Computed values

1. a free-standing (100) film of 6 cation layers cut from non-polar orthorhombic (Pbcn) Hf0.5Zr0.5O2, indexed on a 4.9 × 5.7 × 5.2 Å cell, Hf and Zr in alternate planes, at -3% biaxial strain, bare: LDA on r²SCAN+rVV10 geometries (remark: not checked against measurements; the film left that phase as it relaxed, and what it became depends on the search) excess energy per surface area (mean of both faces, relative to the equally strained crystal) 1.474 J/m², energy relative to the bulk monoclinic (P21/c) phase without strain 619.4 meV per cation, magnitude of the difference between its faces' vacuum levels 0.00 eV
2. substrate-free ZrO2 film with a thickness of 8 cation layers, cut parallel to the (011) plane of the polar Pca21 crystal, top and bottom surfaces each with 5 adsorbed H2O per 38 Å² cell, polar direction c: r²SCAN on r²SCAN+rVV10 geometries (remark: not checked against measurements; includes the effect of the field from its faces' net charge) excess energy per surface area (mean of both faces, relative to the crystal and free H2O at 0 K) -0.615 J/m², energy relative to the bulk monoclinic (P21/c) phase and free H2O at 0 K -131.6 meV per cation
3. isolated slab with 8 metal-atom layers built from bulk Fm-3m HfO2 in the (110) orientation, H2O uptake: 3 per 36 Å² per face: PBEsol on r²SCAN+rVV10 geometries (remark: not checked against measurements; the film left that phase as it relaxed, and what it became depends on the search) excess energy per surface area (mean of both faces, relative to the crystal and free H2O at 0 K) -0.825 J/m², energy relative to the bulk monoclinic (P21/c) phase and free H2O at 0 K -27.9 meV per cation
4. unsupported monoclinic θ-Al2O3(001) film (C2/m, 6 cation layers), Miller indices based on a 11.8 × 2.9 × 5.6 Å unit cell, relaxed in-plane lattice constants, areas taken before relaxation, unpassivated: LDA on r²SCAN+rVV10 geometries (remark: not checked against measurements; the film left that phase as it relaxed, and what it became depends on the search) excess energy per surface area (mean of both faces, relative to the crystal) 1.901 J/m², energy relative to the bulk α (corundum, R-3c) phase 465.7 meV per cation, magnitude of the difference between its faces' vacuum levels 0.01 eV
5. free-standing wurtzite (P6_3mc) AlN(0001) slab with 5 cation layers, bare, faces named by its polarization as cut: HSE06 on r²SCAN+rVV10 geometries (remark: not checked against measurements; the film left that phase as it relaxed, and what it became depends on the search) excess energy per surface area (mean of both faces, relative to the crystal) 2.619 J/m², energy relative to the bulk wurtzite (P63mc) phase 544.7 meV per cation, vacuum level at the polarization's positive face minus that at its negative face -0.05 eV
6. free-standing (10-11) film of 2 cation layers cut from hexagonal (P-3m1) La2O3, Miller indices referred to a 3.9 × 3.9 × 6.1 Å cell, clean surface: PBEsol on r²SCAN+rVV10 geometries (remark: not checked against measurements; the film left that phase as it relaxed, and what it became depends on the search) excess energy per surface area (mean of both faces, relative to the crystal) 0.690 J/m², energy relative to the bulk hexagonal (P-3m1) phase 588.8 meV per cation, magnitude of the difference between its faces' vacuum levels 0.00 eV